At the DFT (r2SCAN) level, BeCd₃S₂Te₂ (R3m, #160) shows an a-axis length of 4.229 Å, a length of lattice vector c of 41.78 Å, a ρ of 5.124 g cm⁻³ and an average distance from each atom to its closest neighbor of 2.455 Å.
At the DFT (r2SCAN) level, CdHg2Zn2Se5 (R3m) shows an a-axis length of 4.204 Å, a length of lattice vector c of 52.09 Å, a ρ of 6.494 g cm⁻³ and an average distance from each atom to its closest neighbor of 2.550 Å.
According to DFT (r2SCAN), V₂Ru₃Ir₃ (P6̄m2, #187) has an a-axis length of 5.412 Å, a length of lattice vector c of 4.288 Å, a ρ of 14.99 g cm⁻³ and an average distance from each atom to its closest neighbor of 2.642 Å.
According to DFT (r2SCAN), ordered Ga₀.₂₅In₀.₇₅As (P2/m, #10) has an a-axis length of 6.693 Å, a b of 3.911 Å, a length of lattice vector c of 6.805 Å, a ρ of 6.655 g cm⁻³, an average distance from each atom to its closest neighbor of 2.759 Å and a conventional unit cell angle β of 90.53 °.
According to DFT (r2SCAN), Zr₂CdN (Cmcm, #63) has an a-axis length of 3.291 Å, a b of 18.10 Å, a length of lattice vector c of 4.572 Å, a ρ of 7.534 g cm⁻³ and an average distance from each atom to its closest neighbor of 2.378 Å.
According to DFT (PBEsol), ordered Mg₀.₅Cd₀.₂₅Zn₀.₂₅O (R3̄m, #166) (+1% uniaxial deformation along [0001]) has an a-axis length of 3.064 Å, a length of lattice vector c of 30.68 Å, a ρ of 5.798 g cm⁻³, an average distance from each atom to its closest neighbor of 2.153 Å, a minimum first-shell distance around Mg of 2.117 Å and a distance from magnesium to the furthest atom in its first coordination sphere of 2.132 Å.
At the DFT (r2SCAN) level, CaY₂InN (P4/mmm, #123) shows an a-axis length of 4.828 Å, a length of lattice vector c of 4.845 Å, a ρ of 5.098 g cm⁻³ and an average distance from each atom to its closest neighbor of 2.616 Å.
Experimentally, PbTe (Fm-3m) has a = 6.461 Å (single crystal, undoped). Experimentally, unstrained PbTe (cubic, Fm-3m) has a density of 8242 kg/m³, or 8.242 g/cm³ (300 K). According to DFT (r2SCAN), rock-salt PbTe (Fm-3m) (+1.2% uniaxial strain along [111]) has an a-axis length of 6.544 Å, a ρ of 7.937 g cm⁻³, an average distance from each atom to its closest neighbor of 3.272 Å, a minimum first-shell distance around Pb of 3.272 Å, a distance from lead to the furthest atom in its first coordination sphere of 3.272 Å and a mean ε_trans of -0.398 %.
When unstrained HgTe (cF8, F-43m) is measured, a = 6.45 Å. When unstrained HgTe (zincblende, F-43m) is measured, the density is 8.07 g/cm³. According to DFT (r2SCAN), zincblende mercury(II) telluride (+1% uniaxial deformation along [111]) has an a-axis length of 6.588 Å, a ρ of 7.623 g cm⁻³, an average distance from each atom to its closest neighbor of 2.852 Å, a minimum first-shell distance around Hg of 2.852 Å, a distance from mercury to the furthest atom in its first coordination sphere of 2.856 Å and a mean ε_trans of -0.290 %.
According to DFT (r2SCAN), Cd₃Hg₃Se₅Te (P3m1, #156) has an a-axis length of 4.404 Å, a length of lattice vector c of 21.56 Å, a ρ of 6.703 g cm⁻³ and an average distance from each atom to its closest neighbor of 2.678 Å.
According to DFT (r2SCAN), Ca₂MgS₃ (P3̄m1, #164) has an a-axis length of 3.914 Å, a length of lattice vector c of 9.595 Å, a ρ of 2.618 g cm⁻³ and an average distance from each atom to its closest neighbor of 2.744 Å.
According to DFT (r2SCAN), CsAt (Pm-3m) has an a-axis length of 4.721 Å, a ρ of 5.411 g cm⁻³, an average distance from each atom to its closest neighbor of 4.088 Å and a mean Cs–neighbor distance (8 nearest neighbors) of 4.088 Å.
According to DFT (r2SCAN), Ta5W (Cmmm) has an a-axis length of 4.635 Å, a b of 13.99 Å, a length of lattice vector c of 3.265 Å, a ρ of 17.08 g cm⁻³ and an average distance from each atom to its closest neighbor of 2.811 Å.
According to DFT (r2SCAN), Ba₂CoAuN (P4/mmm, #123) (external pressure of 4.5 GPa) has an a-axis length of 5.610 Å, a length of lattice vector c of 3.492 Å, a ρ of 8.227 g cm⁻³, an average distance from each atom to its closest neighbor of 2.481 Å, a minimum first-shell distance around Co of 1.746 Å and a distance from cobalt to the furthest atom in its first coordination sphere of 1.746 Å.
Measurements on unstrained InN (P63mc) find a density of 6.88 g/cm³. According to hybrid DFT (HSE06), B1 indium mononitride (-0.5% uniaxial deformation along [111]) has an a-axis length of 4.634 Å, a ρ of 8.599 g cm⁻³, an average distance from each atom to its closest neighbor of 2.317 Å, a minimum first-shell distance around N of 2.317 Å, a distance from nitrogen to the furthest atom in its first coordination sphere of 2.317 Å and a mean ε_trans of 0.105 %.
According to DFT (r2SCAN), ordered Si₀.₅Ge₀.₂₅Sn₀.₂₅ (P3m1, #156) has an a-axis length of 4.055 Å, a length of lattice vector c of 6.759 Å, a ρ of 4.270 g cm⁻³, an average distance from each atom to its closest neighbor of 2.454 Å, a minimum first-shell distance around Sn of 2.560 Å and a distance from tin to the furthest atom in its first coordination sphere of 2.608 Å.
At the DFT (r2SCAN) level, ordered Zn₁.₅Hg₀.₅WO₄ (P1, #1) shows an a-axis length of 4.796 Å, a b of 6.724 Å, a length of lattice vector c of 6.987 Å, a ρ of 7.578 g cm⁻³, an average distance from each atom to its closest neighbor of 1.900 Å and a minimum first-shell distance around Hg of 2.359 Å.
According to DFT (r2SCAN), Sr3Cu2O5 (Immm) has an a-axis length of 3.485 Å, a b of 3.918 Å, a length of lattice vector c of 20.42 Å, a ρ of 5.598 g cm⁻³, an average distance from each atom to its closest neighbor of 2.131 Å and a mean Cu–neighbor distance (4 nearest neighbors) of 1.954 Å.
At the DFT (r2SCAN) level, Bi₂Te₂O₇ (C2/m, #12) (+2% uniaxial deformation along [100]) shows an a-axis length of 8.325 Å, a b of 7.820 Å, a length of lattice vector c of 5.769 Å, a ρ of 7.026 g cm⁻³, an average distance from each atom to its closest neighbor of 2.012 Å and a minimum first-shell distance around Te of 1.895 Å.
At the DFT (r2SCAN) level, Ba₃SiO (Imma, #74) (external pressure of 3 GPa) shows an a-axis length of 7.401 Å, a b of 10.51 Å, a length of lattice vector c of 7.445 Å, a ρ of 5.231 g cm⁻³, an average distance from each atom to its closest neighbor of 2.775 Å and a minimum first-shell distance around O of 2.658 Å.
According to HSE06+D3, PtS₂Cl₂ (C2/m, #12) has an a-axis length of 13.84 Å, a b of 3.583 Å, a length of lattice vector c of 4.314 Å, a ρ of 5.184 g cm⁻³, an average distance from each atom to its closest neighbor of 2.212 Å and a conventional unit cell angle β of 98.71 °.
Experiment gives unstrained AgAlS2 (chalcopyrite, I-42d) a = 5.707, c = 10.28 Å (298 K) and a density of 3.94 g/cm³. According to DFT (r2SCAN), chalcopyrite silver thioaluminate (ε_biax = +1.2% in the (001) plane) has an a-axis length of 5.792 Å, a length of lattice vector c of 10.15 Å, a ρ of 3.880 g cm⁻³, an average distance from each atom to its closest neighbor of 2.339 Å, a minimum first-shell distance around Ag of 2.578 Å and a distance from silver to the furthest atom in its first coordination sphere of 2.578 Å.
At the hybrid DFT (HSE06) level, Cs₃K₂AgSb₂ (R3̄m, #166) shows an a-axis length of 6.296 Å, a length of lattice vector c of 29.72 Å, a ρ of 4.043 g cm⁻³, an average distance from each atom to its closest neighbor of 3.363 Å, a minimum first-shell distance around K of 3.682 Å and a distance from potassium to the furthest atom in its first coordination sphere of 3.908 Å.
In experiments on Cu2HgSiS4 (orthorhombic, Pmn21), the density is 5.2271 g/cm³ (X-ray density). At the DFT (r2SCAN) level, Cu₂HgSiS₄ (I4̄2m, #121) shows an a-axis length of 5.467 Å, a length of lattice vector c of 10.28 Å, a ρ of 5.233 g cm⁻³, an average distance from each atom to its closest neighbor of 2.239 Å and a mean S–neighbor distance (4 nearest neighbors) of 2.331 Å.